Calculated properties

Crystal, System, Functional, Remark, Result
bare TiN(100) surface, "reaction [CH3O]* + Mo(cht)(CO)3 → [CH3O]Mo(cht)(CO)2* + CO (Mo(cht)(CO)3 = tricarbonyl(cycloheptatriene)molybdenum) at a full inhibitor layer of trimethoxy(propyl)silane (bound by Si(nPr)(OMe)3 → SiC5H13O2* + CH3O*; 1.7 per nm²), less one molecule per cell,, 1.78 nm² supercell, gas pressure 10 Pa", transition-state theory on optB88-vdW//r2SCAN+rVV10, not checked against measurements; a spectator ligand has slipped on or left its metal; an unconfirmed saddle; the separated products may be too high; with estimated vibrations, "log10 of the net turnover frequency in s⁻¹ at 150 °C, neglecting competing reactions -7.5; log10 of the net turnover frequency in s⁻¹ at 250 °C, neglecting competing reactions -2.8; log10 of the net turnover frequency in s⁻¹ at 350 °C, neglecting competing reactions -1.0"
bare C54-phase TiSi2(001), "reaction MoCl5 → MoCl4* + Cl* at a full inhibitor layer of ethanol (bound by EtOH → C2H5O* + H*; 5.1 per nm²), 1.57 nm² supercell, gas pressure 10 Pa", transition-state theory on r2SCAN+rVV10, "not checked against measurements; from a constrained structure, not a true saddle; the adsorbed precursor is ionized, so this holds only at about one per cell; the inhibitors move aside, over an unknown barrier; the product can fall back, so it assumes a further step that takes 1 s; the slab has a lower form; the top may be a constrained point on the way into the layer; with estimated vibrations", "log10 of the net turnover frequency in s⁻¹ at 250 °C, neglecting competing reactions 4.1; log10 of the net turnover frequency in s⁻¹ at 400 °C, neglecting competing reactions 2.3; log10 of the net turnover frequency in s⁻¹ at 550 °C, neglecting competing reactions -0.5"
OH-terminated amorphous Al2O3 (7.2 OH nm⁻²), "reaction O-[C3H9Si]* + MoO2(acac)2 → O-MoO(acac)2(O[C3H9Si])* (MoO2(acac)2 = bis(acetylacetonato)dioxomolybdenum) at a full inhibitor layer of (dimethylamino)trimethylsilane (bound by SiMe3(NMe2) + H* → SiC3H9* + C2H7N; 2.7 per nm²), 1.11 nm² supercell, gas pressure 10 Pa", transition-state theory on r2SCAN+rVV10, "not checked against measurements; one patch of a glass that a learned potential made; the product can fall back, so it assumes a further step that takes 1 s; the slab has a lower form; with estimated vibrations", "log10 of the net turnover frequency in s⁻¹ at 150 °C, neglecting competing reactions -19.9; log10 of the net turnover frequency in s⁻¹ at 250 °C, neglecting competing reactions -19.4; log10 of the net turnover frequency in s⁻¹ at 350 °C, neglecting competing reactions -19.1"
"a-WO3:OH (4.1 nm⁻², W native-oxide model) after MoOCl4 chemisorption, O-H* + MoOCl4 → O-MoOCl3* + HCl", "reaction MoOCl3* + H2 → MoHOCl2* + HCl, 1.46 nm² supercell, gas pressure 10 Pa", transition-state theory on ωB97M-V//r2SCAN+rVV10, not checked against measurements; one patch of a glass that a learned potential made; the precursor's own reaction is doubtful; the reference surface relaxed to a lower form, "log10 of the net turnover frequency in s⁻¹ at 150 °C, neglecting competing reactions -11.9; log10 of the net turnover frequency in s⁻¹ at 250 °C, neglecting competing reactions -9.2; log10 of the net turnover frequency in s⁻¹ at 350 °C, neglecting competing reactions -7.3; log10 of the net turnover frequency in s⁻¹ at 450 °C, neglecting competing reactions -6.0"
bare W(110) slab, "reaction [C2H6N]* + WF6 → F* + [C2H6N]WF5 at a full inhibitor layer of bis(dimethylamino)dimethylsilane (bound by SiMe2(NMe2)2 → SiC4H12N* + C2H6N*; 1.3 per nm²), 1.48 nm² supercell, gas pressure 10 Pa", transition-state theory on rev-vdW-DF2//r2SCAN+rVV10, not checked against measurements; a lower path may exist; an unconfirmed saddle; other bonds change too; with estimated vibrations, "log10 of the net turnover frequency in s⁻¹ at 250 °C, neglecting competing reactions 1.2; log10 of the net turnover frequency in s⁻¹ at 400 °C, neglecting competing reactions 0.8; log10 of the net turnover frequency in s⁻¹ at 550 °C, neglecting competing reactions 0.5"
bare Mo(110) slab, "reaction MoO2Cl2 → MoOCl2* + O* at a full inhibitor layer of CF3C2H4SH (bound by CF3C2H4SH → C3H4SF3* + ½ H2; 5.9 per nm²), less one molecule per cell,, 1.54 nm² supercell, gas pressure 10 Pa", transition-state theory on r2SCAN+rVV10, "not checked against measurements; from a constrained structure, not a true saddle; other bonds change too; the inhibitors move aside, over an unknown barrier; the reference layer relaxed to a lower form; the top may be a constrained point on the way into the layer; with estimated vibrations", "log10 of the net turnover frequency in s⁻¹ at 250 °C, neglecting competing reactions -5.4; log10 of the net turnover frequency in s⁻¹ at 400 °C, neglecting competing reactions -4.3; log10 of the net turnover frequency in s⁻¹ at 550 °C, neglecting competing reactions -3.6"
4H-SiC(0001) surface with each outermost Si atom capped by a single H, "reaction Ru(tmm)(CO)3 → Ru(tmm)(CO)2* + CO (Ru(tmm)(CO)3 = tricarbonyl(trimethylenemethane)ruthenium), 0.98 nm² supercell, gas pressure 10 Pa", transition-state theory on r2SCAN+rVV10, this method missed its lab check on sticking probabilities; on the hexagonally stacked one of this polytype's two terraces, "log10 of the net turnover frequency in s⁻¹ at 150 °C, neglecting competing reactions -18.7; log10 of the net turnover frequency in s⁻¹ at 250 °C, neglecting competing reactions -14.9; log10 of the net turnover frequency in s⁻¹ at 350 °C, neglecting competing reactions -12.3; log10 of the net turnover frequency in s⁻¹ at 450 °C, neglecting competing reactions -10.4"
amorphous HfO2 with 6.7 F per nm², "reaction [C4H9S]* + Ru(tmm)(CO)3 → [C4H9S]Ru(tmm)(CO)2* + CO (Ru(tmm)(CO)3 = tricarbonyl(trimethylenemethane)ruthenium) at a full inhibitor layer of butanethiol (bound by BuSH + F* → C4H9S* + HF; 4.2 per nm²), less one molecule per cell,, 1.19 nm² cell, gas at 10 Pa", transition-state theory on HSE06-D3(BJ)//r2SCAN+rVV10, not checked against measurements; an unconfirmed saddle; one patch of a glass that a learned potential made; the separated products may be too high; the slab has a lower form; with estimated vibrations, "log10 of the net turnover frequency in s⁻¹ at 150 °C, neglecting competing reactions -16.4; log10 of the net turnover frequency in s⁻¹ at 250 °C, neglecting competing reactions -13.5; log10 of the net turnover frequency in s⁻¹ at 350 °C, neglecting competing reactions -11.5"
bare Cu(111), "reaction [C5H7O2]* + CoCp(CO)2 → [C5H7O2]Co(C5H5)(CO)* + CO (CoCp(CO)2 = dicarbonyl(cyclopentadienyl)cobalt) at a full inhibitor layer of acetylacetone (enol) (bound by Hacac → C5H7O2* + ½ H2; 2.7 per nm²), 1.48 nm² cell, gas at 10 Pa", transition-state theory on r2SCAN+rVV10, not checked against measurements; a higher saddle may lie on the way; no saddle was found; the products lie above the transition state; with estimated vibrations, "log10 of the net turnover frequency in s⁻¹ at 150 °C, neglecting competing reactions -18.1; log10 of the net turnover frequency in s⁻¹ at 250 °C, neglecting competing reactions -14.3; log10 of the net turnover frequency in s⁻¹ at 350 °C, neglecting competing reactions -11.7"
bare Ru(0001) slab, "reaction Hf(NMe2)4 → C8H23HfN4* + H* (by C-H scission; Hf(NMe2)4 = tetrakis(dimethylamido)hafnium) at a full inhibitor layer of 1-octanethiol (bound by OctSH → C8H17S* + ½ H2; 5.7 per nm²), less one molecule per cell,, 1.57 nm² supercell, gas pressure 10 Pa", transition-state theory on r2SCAN+rVV10, "not checked against measurements; from a constrained structure, not a true saddle; the final products' energy is unknown; the reference layer relaxed to a lower form; with estimated vibrations", "log10 of the net turnover frequency in s⁻¹ at 150 °C, neglecting competing reactions -33.6; log10 of the net turnover frequency in s⁻¹ at 250 °C, neglecting competing reactions -28.5; log10 of the net turnover frequency in s⁻¹ at 350 °C, neglecting competing reactions -24.9"
"β-Si3N4(0001) with 6.0 OH and 6.0 NH per nm², carrying the product of O-H* + Mo(PhEt)2 → O-Mo(PhEt)(PhEt·H)*", "reaction Mo(PhEt)(PhEt·H)* + H2 → MoH(PhEt)(PhEt·H)* + H* (with that H on an atom that held the fragment), 1.50 nm² supercell, gas pressure 10 Pa", transition-state theory on rev-vdW-DF2//r2SCAN+rVV10, "not checked against measurements; a by-product's leaving isn't counted; a lower path may exist; a product has no bond to the surface, and might desorb; other bonds change too; the product can fall back, so it assumes a further step that takes 1 s; the reference surface relaxed to a lower form; the slab has a lower form; the surface rearranged as it relaxed", "log10 of the net turnover frequency in s⁻¹ at 150 °C, neglecting competing reactions -7.5; log10 of the net turnover frequency in s⁻¹ at 250 °C, neglecting competing reactions -6.6; log10 of the net turnover frequency in s⁻¹ at 350 °C, neglecting competing reactions -7.2; log10 of the net turnover frequency in s⁻¹ at 450 °C, neglecting competing reactions -7.7"
Si(100)-2×1 fully covered by H–Si–Si–OH dimers with the same orientation along the row, "reaction Si-H* + RuCp2 → Si-Ru(C5H5)* + CpH (with further changes of bonds; RuCp2 = bis(cyclopentadienyl)ruthenium), 1.18 nm² supercell, gas pressure 10 Pa", transition-state theory on rev-vdW-DF2//r2SCAN+rVV10, this method missed its lab check on sticking probabilities; other bonds change too, "log10 of the net turnover frequency in s⁻¹ at 150 °C, neglecting competing reactions -17.6; log10 of the net turnover frequency in s⁻¹ at 250 °C, neglecting competing reactions -14.1; log10 of the net turnover frequency in s⁻¹ at 350 °C, neglecting competing reactions -11.7; log10 of the net turnover frequency in s⁻¹ at 450 °C, neglecting competing reactions -9.9"
"methylated amorphous SiO2 (a model of SiOCH), with 2.8 Si-CH3 and 1.4 OH per nm²", "reaction O-H* + TiI4 → O-TiI3* + HI at a full inhibitor layer of (dimethylamino)trimethylsilane (bound by SiMe3(NMe2) + H* → SiC3H9* + C2H7N; 0.7 per nm²), 1.45 nm² cell, gas at 10 Pa", transition-state theory on ωB97M-V//r2SCAN+rVV10, not checked against measurements; one patch of a glass that a learned potential made; the slab may have a lower form; with estimated vibrations, "log10 of the net turnover frequency in s⁻¹ at 250 °C, neglecting competing reactions -4.3; log10 of the net turnover frequency in s⁻¹ at 400 °C, neglecting competing reactions -3.4; log10 of the net turnover frequency in s⁻¹ at 550 °C, neglecting competing reactions -2.8"
amorphous MoO3 with 4.1 OH/nm² (model of the native oxide on Mo), "reaction Ru(cymene)(chd) → Ru(cymene)* + chd (Ru(cymene)(chd) = (1,3-cyclohexadiene)(p-cymene)ruthenium), 1.46 nm² supercell, gas pressure 10 Pa", transition-state theory on optB88-vdW//r2SCAN+rVV10, "r2SCAN+rVV10 missed its lab check on sticking probabilities; a lower path may exist; an upper limit; from a constrained structure, not a true saddle; its electronic state is in doubt; one patch of a glass that a learned potential made; with estimated vibrations", "log10 of the net turnover frequency in s⁻¹ at 150 °C, neglecting competing reactions -5.1; log10 of the net turnover frequency in s⁻¹ at 250 °C, neglecting competing reactions -1.8; log10 of the net turnover frequency in s⁻¹ at 350 °C, neglecting competing reactions 0.5; log10 of the net turnover frequency in s⁻¹ at 450 °C, neglecting competing reactions 1.1"
"hydroxylated monoclinic ZrO2(-111), with 4.5 bridging OH per nm², carrying the product of O-H* + Mo(MeCp)(CO)2(NO) → O-Mo(CO)2(NO)* + MeCpH", "reaction Mo(CO)2(NO)* + H2 → Mo(CO)(NO)(H2)* + CO (with further changes of bonds, with the co-reactant's H-H bond parted), 1.33 nm² supercell, gas pressure 10 Pa", transition-state theory on rev-vdW-DF2//r2SCAN+rVV10, not checked against measurements; other bonds change too; the reference surface relaxed to a lower form, "log10 of the net turnover frequency in s⁻¹ at 150 °C, neglecting competing reactions -9.1; log10 of the net turnover frequency in s⁻¹ at 250 °C, neglecting competing reactions -6.8; log10 of the net turnover frequency in s⁻¹ at 350 °C, neglecting competing reactions -5.2; log10 of the net turnover frequency in s⁻¹ at 450 °C, neglecting competing reactions -4.1"
"CoSi2(111) terminating in a Si-Co-Si sandwich layer, without adsorbates", "reaction [C6H5N]H* + Hf(NMe2)4 → [C6H5N]Hf(NMe2)3* + HNMe2 (Hf(NMe2)4 = tetrakis(dimethylamido)hafnium) at a full inhibitor layer of aniline (bound by aniline → C6H6N* + H*; 3.6 per nm²), less one molecule per cell,, 1.10 nm² supercell, gas pressure 10 Pa", transition-state theory on optB88-vdW//r2SCAN+rVV10, not checked against measurements; an unconfirmed saddle; the true top may be higher; with estimated vibrations, "log10 of the net turnover frequency in s⁻¹ at 150 °C, neglecting competing reactions -3.7; log10 of the net turnover frequency in s⁻¹ at 250 °C, neglecting competing reactions -4.5; log10 of the net turnover frequency in s⁻¹ at 350 °C, neglecting competing reactions -5.0"